DFT results

Within PET-MAD-S 1.6+D3(BJ) (machine-learned potential), Sr2ZrTiO6 [I4/m] is found to have a cell volume per atom of 12.8 Å^3/atom.

Within LDA, Pb2ZrGeN4 [Cm, monoclinic] (-3% biaxial strain in the (100) plane) is found to have a conduction-band effective mass of 0.43 m₀.